With DFT (PBEsol), we obtain for the (001) RbHgSbSe₃ surface (P2₁/c) (film 8.4 angstroms in thickness) an E_vac − E_VBM of 4.43 eV. Calculations on the (112̄0) NaInSe₂ surface (R3̄m) (film 4.0 angstroms in thickness) with LAK yield an E_vac − E_VBM of 5.86 eV.